First-principles data

| formula | space group | case | theory | result |
|---|---|---|---|---|
| MoSSe | Cm | +1.5% biaxial strain in the (100) plane, other dimensions held | PBE+D3(BJ) | harmonic mean of the directional hole effective masses 0.787 m_0; ΔE vs. the undeformed cell 6.006 meV atom⁻¹; avg. in-plane stress (+ = tension) 3.579 GPa |
| monoclinic SnPSe3 | P21/c | -3% [100] uniaxial strain | DFT-LDA | harmonic mean of the directional hole effective masses 0.381 m_0; ΔE vs. the undeformed cell 2.467 meV atom⁻¹; uniaxial stress (+ tensile, − compressive) -1.106 GPa |
| monoclinic MgCd2HgTe4 | Pm | - | GLLB-SC | harmonic mean of the directional hole effective masses 0.204 m_0 |
| tetragonal Al4PSbAs2 | I-4 | biaxial ε∥ = +0.8%, (110) plane | r²SCAN | harmonic mean of the directional hole effective masses 0.274 m_0; ΔE vs. the undeformed cell 1.467 meV atom⁻¹; avg. in-plane stress (+ = tension) 1.228 GPa |